First-principles data

* barium gallium oxide (BaGa12O19) [P6_3mc, #186]: r2SCAN shear modulus of elasticity 87 GPa, Young's modulus E 226 GPa
* thorium platinum silicide (ThPt4Si) [P6/mmm, #191]: PBEsol shear modulus of elasticity 76 GPa, Young's modulus E 203 GPa
* VW3 [Fm-3m]: r2SCAN shear modulus of elasticity 125 GPa, Young's modulus E 329 GPa
* SbTe [Fm-3m, #225]: r2SCAN+rVV10 shear modulus of elasticity 11 GPa, Young's modulus E 32 GPa
* O9Pb3Sb4 [R3, #146]: r2SCAN shear modulus of elasticity 6 GPa, Young's modulus E 16 GPa
* zirconium selenide (ZrSe) [P6_3/mmc, #194]: r2SCAN shear modulus of elasticity 64 GPa, Young's modulus E 163 GPa
* LaO6SbSi [P-31c, #163]: r2SCAN shear modulus of elasticity 71 GPa, Young's modulus E 186 GPa
* TiVB2 [Amm2]: r2SCAN shear modulus of elasticity 215 GPa, Young's modulus E 500 GPa
* AuGa9HfPt8Ta8 [P31m, #157]: r2SCAN shear modulus of elasticity 75 GPa, Young's modulus E 199 GPa
* tin arsenide (Sn3As4) [P-43m, #215]: r2SCAN+rVV10 shear modulus of elasticity 26 GPa, Young's modulus E 66 GPa
* VRu3 intermetallic [Pm-3m, #221]: PBEsol shear modulus of elasticity 155 GPa, Young's modulus E 398 GPa
* BrCl3GeNa2 [Cm, #8]: r2SCAN+rVV10 shear modulus of elasticity 11 GPa, Young's modulus E 27 GPa